DFT results

## TlBi₂₄Ga₇O₄₈ in Cm
r2SCANh results
volume: 15.5 A^3/atom

## ZnAlON in Pmc2₁
HSE06+D3 results
volume: 10.8 A^3/atom

## Sc₄V₂₃NiGe₂₄ in C2
PBEsol results
volume: 14.6 A^3/atom

## SrAgIn₄ in Cmcm
r2SCAN+rVV10 results
volume: 25.4 A^3/atom